Simulation summary

- reaction Rh(acac)(CO)* → Rh(acac)* + CO* on Si-terminated MnP-type RhSi(011) (axes b < a < c), acac: acetylacetonate: r²SCAN+rVV10//rev-vdW-DF2 (remark: this method puts whole depositions too far uphill) reaction energy (each species adsorbed separately) 0.09 eV
- amorphous HfO2 with 6.7 OH/nm², reaction O-H* + HfCp(NMe2)3 → O-Hf(C5H5)(NMe2)2* + HNMe2 (HfCp(NMe2)3 = (cyclopentadienyl)tris(dimethylamido)hafnium) at a full inhibitor layer of butanethiol (bound by BuSH + OH* → C4H9S* + H2O; 3.3 per nm²), less one molecule per cell,, 1.19 nm² supercell: rev-vdW-DF2//r²SCAN+rVV10 (remark: not checked against measurements; one patch of a glass that a learned potential made) reaction energy (from the separated reactants to the adsorbed products) -0.92 eV
- CH3CH* + O* → CH3C* + OH* on Mo(110): optB88-vdW//rev-vdW-DF2 (remark: not checked against measurements) reaction energy (each species adsorbed separately) 0.35 eV
- GaN(0001) with co-adsorbed H on surrounding sites, reaction CH3* + H* → CH4(g) (recombinative desorption) at two neighbouring top atoms (Ga-CH3 and Ga-H), H-covered to 0.75 monolayer, 1.05 nm² periodic surface cell: rev-vdW-DF2//r²SCAN+rVV10 (remark: not checked against measurements) reaction energy (to the separated products) 1.94 eV, reaction energy (to the adsorbed products, before desorption) 1.73 eV, desorption energy of the gaseous product 0.21 eV
- dissociation of adsorbed C2H4 into adsorbed CH2CH and H on Al/Sc-terminated Al3Sc(111) with 13.8 preadsorbed N atoms per nm², surface cell area 1.16 nm²: optB88-vdW//rev-vdW-DF2 (remark: not checked against measurements; the surface itself rearranges; the layer rearranges into a lower form than its reference; the layer rearranges into a higher form than its reference, and a lower one may exist; the layer has a lower arrangement that the search missed; the layer is metastable) reaction energy (each species adsorbed separately) -0.34 eV
- H-transfer step from adsorbed CH3C(C)CC(CH3)CHO to the Ru(10-11) surface, CH3C(C)CC(CH3)CHO* → CH3C(C)CC(CH3)CO* + H*: optB88-vdW//rev-vdW-DF2 (remark: not checked against measurements) reaction energy (each species adsorbed separately) -0.48 eV
- clean TiN(100) surface, reaction Mo(NtBu)2(NMe2)2 → Mo(NtBu)2(NMe2)* + NMe2* (Mo(NtBu)2(NMe2)2 = bis(tert-butylimido)bis(dimethylamido)molybdenum) at a full inhibitor layer of trimethoxy(propyl)silane (bound by Si(nPr)(OMe)3 → SiC5H13O2* + CH3O*; 1.7 per nm²), less one molecule per cell,, 1.78 nm² supercell: r²SCAN+rVV10 (remark: not checked against measurements) reaction energy (from the separated reactants to the adsorbed products) -1.79 eV
- amorphous Si3N4 with 4.3 NH2 and 4.3 NH per nm², reaction [C2H3O2]* + Hf(NMe2)4 → NMe2* + [C2H3O2]Hf(NMe2)3 (Hf(NMe2)4 = tetrakis(dimethylamido)hafnium) at a full inhibitor layer of acetic acid (bound by AcOH + NH2* → C2H3O2* + NH3; 4.3 per nm²), 1.16 nm² cell: HSE06-D3(BJ)//r²SCAN+rVV10 (remark: not checked against measurements; its edge-sharing tetrahedra may be unusually reactive; one patch of a glass that a learned potential made; the slab has a lower form) reaction energy (from the separated reactants to the adsorbed products) -1.15 eV, reaction energy (from the separated reactants to the separated products) -0.54 eV
- H-terminated Ge(001)-(2×1) except at the reaction site, reaction SiH3* + H* → SiH2* + H2(g) (elimination from an adsorbed fragment; the group's H leaves with the other site's H) at neighbouring atoms of two dimers in one row (Ge-SiH3 and Ge-H), 2.56 nm² surface cell: HSE06-D3(BJ)//r²SCAN+rVV10 (remark: not checked against measurements; the path's product lies well above the lowest) reaction energy (to the separated products) 2.16 eV, reaction energy (to the adsorbed products, before desorption) 2.07 eV, desorption energy of the gaseous product 0.09 eV
- amorphous Si2N2O with 1.7 NH2, 3.4 OH and 3.4 NH per nm², etch step (*O)SiF3 + HF(g) → *OH + SiF4(g) (HF breaking the last Si-O back bond; once the site has reacted with 2 HF; the site also has a dative bond to *NH2), at the Si that starts bonded to F at 1.64, F at 1.64, F at 1.67, N at 1.75 and O at 1.77 Å, whose 1.77 Å bond breaks, 1.18 nm² cell: HSE06-D3(BJ)//r²SCAN+rVV10 (remark: not checked against measurements; its edge-sharing tetrahedra may be unusually reactive; one patch of a glass that a learned potential made; one site of one small amorphous model; other bonds change too; the reference surface relaxed to a lower form; the surface is metastable, as it has a lower form) reaction energy (from the separated reactants to the separated products) -0.21 eV, reaction energy (from the separated reactants to the adsorbed products, before desorption) -0.51 eV, desorption energy of the gaseous product 0.30 eV
- elementary step acacH* → acac* + H* on the (211) surface of iridium, Hacac: acetylacetone (enol), acac: acetylacetonate: r²SCAN+rVV10//rev-vdW-DF2 (remark: not checked against measurements) reaction energy (each species adsorbed separately) -0.67 eV
- clean C54-TiSi2(001) surface, reaction MoO2(acac)2 → MoO(acac)2* + O* (with further changes of bonds; MoO2(acac)2 = bis(acetylacetonato)dioxomolybdenum), 1.57 nm² supercell: RPBE//r²SCAN+rVV10 (remark: not checked against measurements; its electronic state is in doubt; other bonds change too; the slab has a lower form) reaction energy (from the separated reactants to the adsorbed products) -3.17 eV
- amorphous Al2O3 with 7.2 OH/nm², reaction [C2H5S2]* + MoO2Cl2 → Cl* + [C2H5S2]MoO2Cl at a full inhibitor layer of 1,2-ethanedithiol (bound by ethanedithiol + OH* → C2H5S2* + H2O; 2.7 per nm²), 1.11 nm² supercell: HSE06-D3(BJ)//r²SCAN+rVV10 (remark: not checked against measurements; one patch of a glass that a learned potential made; the separated products may be too high; the slab has a lower form) reaction energy (from the separated reactants to the separated products) -0.08 eV
- N2* → 2 N* on O-precovered Rh(111) (9.9 O/nm²), surface cell area 1.01 nm²: rev-vdW-DF2 (remark: not checked against measurements; the layer rearranges into a higher form than its reference, and a lower one may exist; the search may have missed a lower arrangement of the layer) reaction energy (each species adsorbed separately) 2.41 eV
- SiOCH, modeled as methylated amorphous SiO2 with 2.8 Si-CH3 and 1.4 OH per nm², reaction tBuCOOH → O2CtBu* + H* (by O-H scission, opening one of the surface's Si-O bonds; tBuCOOH = pivalic acid), 1.45 nm² supercell: rev-vdW-DF2//r²SCAN+rVV10 (remark: not checked against measurements; one patch of a glass that a learned potential made; the slab may have a lower form) reaction energy (from the separated reactants to the adsorbed products) -0.70 eV
- the reaction Mo(NH)Cl2* → Mo(NH)Cl* + Cl* on Mo/N-terminated β-Mo2N(001): r²SCAN+rVV10//rev-vdW-DF2 (remark: this method puts whole depositions too far uphill) reaction energy (each species adsorbed separately) -0.34 eV
- reaction Ni(acac)* → Ni* + acac* on Ni(111), acac: acetylacetonate: r²SCAN+rVV10//rev-vdW-DF2 (remark: this method puts whole depositions too far uphill) reaction energy (each species adsorbed separately) 0.31 eV
- dissociation of adsorbed IrF5 into adsorbed IrF4 and an adsorbed F atom on Si-terminated IrSi(011) (axes b < a < c): r²SCAN+rVV10//rev-vdW-DF2 (remark: this method puts whole depositions too far uphill) reaction energy (each species adsorbed separately) -2.11 eV
- bare W(110) surface, reaction HfCp2Cl2 → Hf(C5H5)2Cl* + Cl* (HfCp2Cl2 = dichlorobis(cyclopentadienyl)hafnium) at a full inhibitor layer of butanethiol (bound by BuSH → C4H9* + S* + ½ H2; 2.7 per nm²), less one molecule per cell,, 1.48 nm² supercell: optB88-vdW//r²SCAN+rVV10 (remark: not checked against measurements; other bonds change too; the inhibitors move aside, over an unknown barrier) reaction energy (from the separated reactants to the adsorbed products) -0.93 eV
- decomposition of adsorbed Ta(NH3)Cl2 to adsorbed Ta(NH2)Cl2 and adsorbed H on the nitrogen-terminated (10-11) face of ε-TaN: RPBE//rev-vdW-DF2 (remark: this method puts whole depositions too far uphill) reaction energy (each species adsorbed separately) -1.19 eV
- H loss from cyclic CCHCHCHCH* to cyclic CCCHCHCH* and adsorbed H on Si-terminated CoSi2(111): optB88-vdW//rev-vdW-DF2 (remark: not checked against measurements) reaction energy (each species adsorbed separately) 0.13 eV
- wurtzite CoO(0001) with 5.7 bridging OH per nm² (a model of cobalt's native oxide), reaction [C2H3O2]* + Hf(NMe2)4 → NMe2* + [C2H3O2]Hf(NMe2)3* (Hf(NMe2)4 = tetrakis(dimethylamido)hafnium) at a full inhibitor layer of acetic acid (bound by AcOH + OH* → C2H3O2* + H2O; 5.7 per nm²), less one molecule per cell,, 1.40 nm² cell: HSE06-D3(BJ)//r²SCAN+rVV10 (remark: not checked against measurements; other bonds change too) reaction energy (from the separated reactants to the adsorbed products) 0.11 eV
- bare Pt(111), reaction Mo(cht)(CO)3 → Mo(cht)(CO)2* + CO* (Mo(cht)(CO)3 = tricarbonyl(cycloheptatriene)molybdenum), 1.07 nm² cell: RPBE//r²SCAN+rVV10 (remark: not checked against measurements; its electronic state is in doubt) reaction energy (from the separated reactants to the adsorbed products, with the surface annealed) -0.86 eV
- hydrogenated amorphous silicon carbide (SiC:H) with 42% H (modelled as Si40C44H60), reaction Si-C + H2O → Si-OH + H-C of one molecule with one Si-C bond, at one 1.92 Å bond picked for a low transition state, with the attacked Si bonded to 1 H and 3 C, and the leaving C to 4 Si at angles of 82°, 110° and 130° to the bond: PBE0-D3(BJ) on r²SCAN+rVV10 geometries (remark: the same calculation in r2SCAN+rVV10 missed its lab check on reaction energies; the glass is a bond-switching model) reaction energy (from the free gas and the empty glass, negative if favourable) -1.16 eV
- Al(CH2CHCH2)(C2H5)* fragmentation step giving Al(CH2CHCH2)* + C2H5* on a NiAl(110) slab with an Al/Ni mixed termination: r²SCAN+rVV10//rev-vdW-DF2 (remark: this method puts whole depositions too far uphill) reaction energy (each species adsorbed separately) 0.58 eV
- reaction CH3NCH* → CH3N* + CH* on Mo/Si-terminated tetragonal MoSi2(110): RPBE//rev-vdW-DF2 (remark: not checked against measurements) reaction energy (each species adsorbed separately) -0.91 eV
- elementary step CH3CH* + * → CH2CH* + H* on NbSi2(10-12) with Si termination: optB88-vdW//rev-vdW-DF2 (remark: not checked against measurements) reaction energy (each species adsorbed separately) 0.01 eV
- the reaction TiCpCl2* + AlH(CH3)2Cl* → TiHCpCl2* + Al(CH3)2Cl* on Al-terminated Al3Ti(110): optB88-vdW//rev-vdW-DF2 (remark: this method puts whole depositions too far uphill; an adsorbate has partly split) reaction energy (each species adsorbed separately) 0.08 eV
- reaction Ti(N(CH3)2)3* → Ti(N(CH3)2)2* + N(CH3)2* on Si-terminated TiSi(210) (axes b < c < a): r²SCAN+rVV10//rev-vdW-DF2 (remark: this method puts whole depositions too far uphill) reaction energy (each species adsorbed separately) 0.50 eV
- reaction Ir(Me-amd)(CO)* → Ir(CO)* + Me-amd* on Al/Ir-terminated IrAl(110), Me-amd: N,N'-dimethylacetamidinate: optB88-vdW//rev-vdW-DF2 (remark: this method puts whole depositions too far uphill) reaction energy (each species adsorbed separately) 0.42 eV
- bare Si(001)-2×1 surface, reaction SiH4(g) → SiH3* + H* (dissociative adsorption) at neighbouring atoms of two dimers in one row (bare Si and bare Si), 2.36 nm² surface cell: rev-vdW-DF2//r²SCAN+rVV10 (remark: not checked against measurements; a state with two lone dangling bonds may have a lower, spin-polarized form) reaction energy (from the separated reactants to the product) -1.73 eV
- the reaction CHCO* → CHC* + O* on Co(0001): optB88-vdW//rev-vdW-DF2 (remark: not checked against measurements) reaction energy (each species adsorbed separately) -0.45 eV